DFT results

Within r²SCAN on HSE06 geometries, a complex of substitutional O on the C site and a Si-on-C antisite defect (O_C–Si_C) in 4H-SiC (space group P6_3mc) (4H host, one h and one k site of the C sublattice, +1 charge state, spin-1/2, near-Cs symmetry) (remark: this charge is never the stable one) is found to have a net spin on all the C atoms of 0.19 electrons, a net spin on all the O atoms of 0.10 electrons and a net spin on all the Si atoms of 0.71 electrons. Within r²SCAN on HSE06 geometries, a Sn-vacancy complex (Sn_C–V_C) in cubic diamond (C) (+1 charge state, S = 1/2, approximate C2h symmetry) is found to have a net spin on all the C atoms of 1.00 electrons and a net spin on all the Sn atoms of 0.00 electrons.